Computed values

Calculations on ZnAu2Sr2Si5 (space group #38) (uniaxially strained by +0.5% along [100]) with DFT-r2SCAN yield an average volume per atom of 19.8 Å3/atom.
With DFT-HSE06, we obtain for InLuY2Mg2 (space group #164) ((0001) in-plane biaxial strain of +0.75%) an average DOS within approximately ±0.2 eV of the Fermi level of 0.567 states/eV per atom, a total energy per atom referenced to zero strain of 1.309 meV atom⁻¹ and an average of the two in-plane principal stresses (tension taken as positive) of 1.017 GPa.
With DD-RSH-CAM, we obtain for Mg2Ge2As3P (space group #5) a calculated VBM–CBM gap of 1.78 eV.
With vdW-DF2, we obtain for Au3SF2 (space group #71) an average volume per atom of 19.0 Å3/atom.
Calculations on Al2BiSbO8 (space group Cmmm) with BLYP yield an average volume per atom of 11.8 Å3/atom.
Calculations on InAg2Ca (space group #225) (external pressure of 6 GPa) with PET-MAD-S 1.6 (machine-learned potential) yield a minimum optical phonon frequency ω_min at the Γ point (imaginary modes negative) of 93.14 cm^-1.
With DFT-PBEsol, we obtain for ScYGe2O7 (space group #5) ((001) in-plane biaxial strain of -1.6%) a total energy per atom referenced to zero strain of 4.002 meV atom⁻¹ and an average of the two in-plane principal stresses (tension taken as positive) of -3.105 GPa.
With DFT-r2SCAN, we obtain for rhombohedral BaTiO3 (space group R3m) (+0.5% uniaxial strain along [11-20]) a total energy per atom referenced to zero strain of 0.097 meV atom⁻¹ and an applied uniaxial stress (σ > 0 for tension) of 0.656 GPa.
With PET-OMAD-S (machine-learned potential), we obtain for AlLu (space group #221) an average volume per atom of 21.2 Å3/atom.
With DFT-PBEsol, we obtain for GeSi7 (space group #121) ((001) in-plane biaxial strain of +2%) a total energy per atom referenced to zero strain of 8.026 meV atom⁻¹ and an average of the two in-plane principal stresses (tension taken as positive) of 3.092 GPa.
With DFT-r2SCAN, we obtain for rock-salt ZnO (space group Fm-3m) (-1.5% uniaxial strain along [111], other dimensions held) a static k value of 22.3. Measurements on unstrained ZnO (P63mc) find a static permittivity of 8.84.
With PET-OMat-S (machine-learned potential), we obtain for Al2Ga3AsP4 (space group #44) an average volume per atom of 21.4 Å3/atom.